SnAuLi₂ (F-43m, #216) (at 4 GPa) was studied in PET-OMAD-S (machine-learned potential), where its Hill shear modulus equals 26.77 GPa, its VRH Young's modulus equals 72.40 GPa, its c11 equals 92.50 GPa, its c12 equals 76.40 GPa, its c44 equals 56.24 GPa and its Poisson's ratio from the Hill-averaged bulk and shear moduli equals 0.352. half-Heusler HfPtGe (F-43m) (-1% biaxial strain in the (110) plane) was studied in PBEsol, where its Hill shear modulus equals 66.96 GPa, its VRH Young's modulus equals 177.9 GPa, its strain energy per atom equals 3.810 meV atom⁻¹, its direction-averaged in-plane stress σ_ip (positive for tension) equals -2.886 GPa and its Poisson's ratio from the Hill-averaged bulk and shear moduli equals 0.329. half-Heusler PdLuSb (F-43m, #216) was studied in PBEsol, where its Hill shear modulus equals 49.95 GPa, its VRH Young's modulus equals 129.2 GPa, its c11 equals 160.7 GPa, its c12 equals 75.63 GPa and its c44 equals 55.60 GPa. Within PBEsol, YKS₂ (R-3m, #166) (at 4 GPa) is found to have a Hill shear modulus of 36.10 GPa, a VRH Young's modulus of 91.36 GPa, a c11 of 119.3 GPa, a c12 of 36.82 GPa and a c13 of 43.55 GPa. Within PET-OMAD-S (machine-learned potential), scheelite-type barium molybdate (I4₁/a, #88) (at 12 GPa) is found to have a Hill shear modulus of 23.46 GPa, a VRH Young's modulus of 65.78 GPa, a c11 of 153.4 GPa, a c12 of 128.4 GPa, a c13 of 89.00 GPa and a c33 of 118.4 GPa. Within PET-OMAD-S (machine-learned potential), AlGa₂P₂Sb (I-4m2, #119) is found to have a Hill shear modulus of 35.61 GPa, a VRH Young's modulus of 90.88 GPa, a c11 of 121.2 GPa, a c12 of 30.96 GPa, a c13 of 51.38 GPa and a c33 of 99.30 GPa. WTiC (I-4m2, #119) was studied in PET-OMAD-S (machine-learned potential), where its Hill shear modulus equals 89.68 GPa, its VRH Young's modulus equals 235.2 GPa, its c11 equals 451.6 GPa, its c12 equals 145.2 GPa, its c13 equals 138.0 GPa and its c33 equals 230.0 GPa. In experiments on CdTe (F-43m), the shear modulus is 14.2 GPa. In experiments on CdTe (zincblende, F-43m), the Young's modulus is 37 GPa, the Poisson's ratio is 0.41 and the longitudinal speed of sound is 3.35 km/s. wurtzite cadmium telluride was studied in PBEsol, where its Hill shear modulus equals 13.59 GPa, its VRH Young's modulus equals 36.77 GPa, its energy relative to zinc blende equals 4.01 meV atom⁻¹, its Poisson's ratio from the Hill-averaged bulk and shear moduli equals 0.353 and its longitudinal sound speed in the polycrystalline material equals 3.210 km s⁻¹. Within MACE-MPA-0+D3(BJ) (machine-learned potential), Al₂GaScN₄ (P4mm, #99) is found to have a Hill shear modulus of 139.5 GPa, a VRH Young's modulus of 345.9 GPa, a c11 of 447.0 GPa, a c12 of 58.90 GPa, a c13 of 160.5 GPa and a c33 of 336.4 GPa. Within PBEsol, In2SbAs (P-4m2) is found to have a Hill shear modulus of 22.03 GPa, a VRH Young's modulus of 57.39 GPa, a highest Γ-point phonon frequency of the simulation cell of 196.7 cm^-1, an energy relative to the composition-weighted average of InAs and InSb in their F-43m forms of 21.21 meV atom⁻¹, a Poisson's ratio from the Hill-averaged bulk and shear moduli of 0.303 and a longitudinal sound speed in the polycrystalline material of 3.715 km s⁻¹. When TiAl3 (tI8, I4/mmm) at ambient pressure is measured, the shear modulus is 93 GPa (polycrystal, average of single-crystal constants). When TiAl3 (tetragonal, I4/mmm) at ambient pressure is measured, the C11 is 217.7 GPa (single crystal), the C12 is 57.7 GPa (single crystal), the C13 is 45.5 GPa (single crystal) and the C33 is 217.5 GPa (single crystal). When TiAl3 (I4/mmm) at ambient pressure is measured, the Young's modulus is 215 GPa. Within PET-OMAD-S (machine-learned potential), D022 titanium trialuminide (at 6 GPa) is found to have a Hill shear modulus of 95.54 GPa, a VRH Young's modulus of 227.8 GPa, a c11 of 218.0 GPa, a c12 of 100.1 GPa, a c13 of 58.98 GPa and a c33 of 237.8 GPa. As measured, Nb0.5Mo0.5 (alloy, bcc, Im-3m) has a Debye temperature of 380 K (calorimetric). MoNb (Cmme, #67) was studied in PET-MAD-S 1.6 (machine-learned potential), where its Hill shear modulus equals 58.34 GPa, its VRH Young's modulus equals 154.5 GPa, its Poisson's ratio from the Hill-averaged bulk and shear moduli equals 0.325, its longitudinal sound speed in the polycrystalline material equals 4.919 km s⁻¹, its polycrystalline transverse sound velocity equals 2.507 km s⁻¹ and its Debye temperature from elastic constants equals 325.9 K. Within PET-OMAD-S (machine-learned potential), CaSr₂NSb (P4/mmm, #123) is found to have a Hill shear modulus of 42.60 GPa, a VRH Young's modulus of 100.6 GPa, a highest Γ-point phonon frequency of the simulation cell of 277.0 cm^-1, a Poisson's ratio from the Hill-averaged bulk and shear moduli of 0.181, a longitudinal sound speed in the polycrystalline material of 4.880 km s⁻¹ and a polycrystalline transverse sound velocity of 3.046 km s⁻¹. Within PBEsol, ZnMgNa₂As₂ (P-4m2, #115) is found to have a Hill shear modulus of 23.36 GPa, a VRH Young's modulus of 58.45 GPa, a highest Γ-point phonon frequency of the simulation cell of 306.2 cm^-1, an energy relative to the composition-weighted average of NaMgAs and NaZnAs in their P4/nmm forms of -8.689 meV atom⁻¹, a Poisson's ratio from the Hill-averaged bulk and shear moduli of 0.251 and a longitudinal sound speed in the polycrystalline material of 4.337 km s⁻¹. 1T-SnSe2 (P-3m1) was studied in PBE+D3(BJ), where its Hill shear modulus equals 19.24 GPa, its VRH Young's modulus equals 48.75 GPa, its c11 equals 102.3 GPa, its c12 equals 28.53 GPa, its c13 equals 18.90 GPa and its c33 equals 31.45 GPa. Within PBEsol, sodium indate (NaInO₂) (R-3m, #166) (-1.5% uniaxial deformation along [0001]) is found to have a Hill shear modulus of 61.39 GPa, a VRH Young's modulus of 153.9 GPa, a c11 of 227.4 GPa, a c12 of 77.96 GPa and a c13 of 51.34 GPa.